First-principles data

Task: estimate the r²SCAN result for a Ga atom (bonded to 4 O; 2.89 Å from the defect) at an O vacancy holding two H (charge +2; as one H on metal and a hydroxyl; the missing O was bonded to 2 Ga and 1 Zn; nearest metals Ga at 1.8 Å, Ga at 1.9 Å, Zn at 2.6 Å, Zn at 3.2 Å and Ga at 3.4 Å) in amorphous indium gallium zinc oxide with an atomic ratio of In:Ga:Zn = 1:3:6 (remark: such values missed their lab check; a learned potential made the glass).
Answer: ⁷¹Ga C_Q 20.2 MHz and EFG tensor asymmetry 0.43

Q: What does HSE06 on r2SCAN geometries give for a Ga atom (bonded to 5 O; to 4 O without the defect; 3.47 Å from the defect) at an O vacancy holding one H (charge -1; as H on metal; the missing O was bonded to 3 Ga; nearest metals Ga at 1.8 Å, Ga at 1.8 Å, Ga at 1.9 Å, Zn at 3.6 Å and Ga at 3.6 Å) in amorphous Ga-Zn oxide (Ga:Zn = 5:1) (remark: such values missed their lab check; a learned potential made the glass; metals trap two of the electrons)?
A: The ⁷¹Ga C_Q is -9.2 MHz.

Task: estimate the LAK on r2SCAN geometries result for a Ga atom (bonded to 4 O; 3.48 Å from the defect) at an O vacancy holding two H (charge +2; as one H on metal and a hydroxyl; the missing O was bonded to 3 Ga; nearest metals Ga at 1.7 Å, Ga at 2.1 Å, Ga at 2.9 Å, Ga at 3.3 Å and Ga at 3.4 Å) in amorphous form of Ga2O3 (remark: such values missed their lab check; a learned potential made the glass).
Answer: ⁷¹Ga C_Q 26.1 MHz

Q: What does r2SCAN with semicore states give for a Ga atom (bonded to 5 O at 1.91 to 2.01 Å) in amorphous In-Ga-O with In:Ga = 2:1 (defect-free, melt-quenched sample 7) (remark: such values missed their lab check; a learned potential made the glass)?
A: The ⁷¹Ga C_Q is 26.3 MHz.

Task: estimate the LAK on r2SCAN geometries result for a Ga atom (bonded to 5 O at 1.85 to 2.07 Å) in amorphous indium gallium zinc oxide with an atomic ratio of In:Ga:Zn = 3:2:1 (defect-free, melt-quenched sample 7) (remark: such values missed their lab check; a learned potential made the glass).
Answer: ⁷¹Ga C_Q -27.1 MHz

Q: What does HSE06 on r2SCAN geometries give for a Ga atom (with a share of the trapped electrons; neighbours O at 1.91, 1.98 and 1.99 Å; nearest metal Zn at 2.44 Å; 1.62 Å from the defect) at an O vacancy holding one H (charge -1; as H on metal; the missing O was bonded to 1 Ga and 3 Zn; nearest metals Ga at 1.6 Å, Zn at 1.8 Å, Zn at 2.1 Å, Zn at 2.7 Å and Ga at 3.2 Å) in amorphous Ga-Zn-O with Ga:Zn = 1:5 (remark: such values missed their lab check; a learned potential made the glass; metals trap two of the electrons, and in HSE06 such forms are almost never as stable as charge +1)?
A: The ⁷¹Ga C_Q is -28.9 MHz and the EFG tensor asymmetry is 0.68.

Task: estimate the r²SCAN result for a Ga atom (bonded to 4 O; 3.51 Å from the defect) at interstitial H (charge -1; as a hydroxyl; nearest metals Zn at 2.3 Å, In at 2.4 Å, In at 2.5 Å, In at 3.0 Å and In at 3.2 Å) in amorphous indium gallium zinc oxide with an atomic ratio of In:Ga:Zn = 3:1:1 (remark: such values missed their lab check; a learned potential made the glass; it may ionize in a larger cell; metals trap two of the electrons, and in HSE06 such forms are almost never as stable as charge +1).
Answer: ⁷¹Ga C_Q 26.5 MHz and EFG tensor asymmetry 0.33

Task: estimate the LAK on r2SCAN geometries result for a Ga atom (bonded to 4 O at 1.82 to 1.88 Å) (the 3rd highest in coupling of 3 such) in amorphous indium gallium zinc oxide with an atomic ratio of In:Ga:Zn = 1:4:1 (defect-free, melt-quenched sample 4) (remark: such values missed their lab check; a learned potential made the glass).
Answer: ⁷¹Ga C_Q 14.3 MHz

Task: estimate the LAK on r2SCAN geometries result for a Ga atom (bonded to 4 O; 3.75 Å from the defect) at an O vacancy (charge +2; the missing O was bonded to 2 Ga and 1 Zn; nearest metals Zn at 2.4 Å, Ga at 2.5 Å, Ga at 2.8 Å, Ga at 2.9 Å and Zn at 3.3 Å) in amorphous Ga-Zn-O with Ga:Zn = 2:1 (remark: such values missed their lab check; a learned potential made the glass).
Answer: ⁷¹Ga C_Q 15.0 MHz

Task: estimate the r2SCAN with semicore states result for a Ga atom (bonded to 4 O at 1.82 to 1.92 Å) in amorphous indium gallium zinc oxide with an atomic ratio of In:Ga:Zn = 1:2:1 (defect-free, melt-quenched sample 5) (remark: such values missed their lab check; a learned potential made the glass).
Answer: ⁷¹Ga C_Q 24.5 MHz

Q: What does r2SCAN with semicore states give for a Ga atom (bonded to 5 O at 1.87 to 2.11 Å) in amorphous In-Ga-O with In:Ga = 1:5 (defect-free, melt-quenched sample 6) (remark: such values missed their lab check; a learned potential made the glass)?
A: The ⁷¹Ga C_Q is 14.1 MHz.

Q: What does LAK on r2SCAN geometries give for a Ga atom (bonded to 5 O; 3.57 Å from the defect) at an O vacancy holding one H (charge +1; as H on metal; the missing O was bonded to 2 In and 1 Ga; nearest metals In at 2.0 Å, Ga at 2.0 Å, In at 2.1 Å, Ga at 3.2 Å and Zn at 3.6 Å) in amorphous indium gallium zinc oxide with an atomic ratio of In:Ga:Zn = 2:1:2 (remark: such values missed their lab check; a learned potential made the glass; includes a lasting rearrangement of the glass; the sign means little, as η is near 1)?
A: The ⁷¹Ga C_Q is -16.8 MHz.

Q: What does HSE06 on r2SCAN geometries give for a Ga atom (bonded to 5 O; 3.73 Å from the defect) at interstitial H (charge +1; as a hydroxyl; nearest metals Ga at 2.3 Å, Ga at 2.5 Å, Ga at 2.5 Å, Ga at 2.9 Å and Zn at 3.0 Å) in amorphous indium gallium zinc oxide with an atomic ratio of In:Ga:Zn = 2:3:1 (remark: such values missed their lab check; a learned potential made the glass; includes a lasting rearrangement of the glass)?
A: The ⁷¹Ga C_Q is 14.8 MHz.

Task: estimate the r²SCAN result for a Ga atom (bonded to 4 O; 3.82 Å from the defect) at an O vacancy holding one H (charge +1; as H on metal; the missing O was bonded to 1 In, 1 Ga and 2 Zn; nearest metals Ga at 1.8 Å, Zn at 2.2 Å, In at 2.5 Å, Zn at 2.9 Å and Ga at 3.2 Å) in amorphous indium gallium zinc oxide with an atomic ratio of In:Ga:Zn = 1:1:2 (remark: such values missed their lab check; a learned potential made the glass).
Answer: ⁷¹Ga C_Q -11.2 MHz and EFG tensor asymmetry 0.48

Q: What does HSE06 on r2SCAN geometries give for a Ga atom (bonded to 4 O; 3.38 Å from the defect) at an O vacancy holding two H (charge 0; as two H on metals; the missing O was bonded to 3 Ga; nearest metals Ga at 1.6 Å, Ga at 2.1 Å, Ga at 2.4 Å, In at 3.3 Å and Ga at 3.4 Å) in amorphous In-Ga oxide (In:Ga = 1:1) (remark: such values missed their lab check; a learned potential made the glass; includes a lasting rearrangement of the glass)?
A: The ⁷¹Ga C_Q is 13.4 MHz.

Q: What does LAK on r2SCAN geometries give for a Ga atom (neighbours O at 1.85, 1.87, 1.91, 1.97 and 2.10 Å; nearest metal Zn at 2.71 Å; 2.73 Å from the defect) at interstitial H (charge +1; as a hydroxyl; nearest metals Zn at 2.4 Å, Ga at 2.7 Å, Zn at 2.8 Å, Ga at 2.8 Å and Zn at 2.9 Å) in low-density a-InGaZnO4 (ρ = 5.53 g/cm³) (remark: such values missed their lab check; a learned potential made the glass; the sign means little, as η is near 1)?
A: The ⁷¹Ga C_Q is -14.5 MHz and the EFG tensor asymmetry is 0.95.

Q: What does HSE06 on r2SCAN geometries give for a Ga atom (bonded to 4 O; 2.98 Å from the defect) at interstitial H (charge +1; as a hydroxyl; nearest metals Ga at 2.3 Å, Ga at 2.4 Å, In at 2.5 Å, Ga at 3.0 Å and In at 3.0 Å) in amorphous In-Ga oxide (In:Ga = 1:2) (remark: such values missed their lab check; a learned potential made the glass)?
A: The ⁷¹Ga C_Q is -17.3 MHz.

Q: What does LAK on r2SCAN geometries give for a Ga atom (bonded to 5 O at 1.86 to 2.03 Å) in amorphous Ga-Zn oxide (Ga:Zn = 1:2) (defect-free, quenched sample 4) (remark: such values missed their lab check; a learned potential made the glass)?
A: The ⁷¹Ga C_Q is -12.9 MHz.

Task: estimate the LAK on r2SCAN geometries result for a Ga atom (bonded to 4 O at 1.83 to 1.91 Å) in amorphous In-Ga-Zn oxide (In:Ga:Zn = 2:1:3) (defect-free, quenched sample 3) (remark: such values missed their lab check; a learned potential made the glass).
Answer: ⁷¹Ga C_Q 11.6 MHz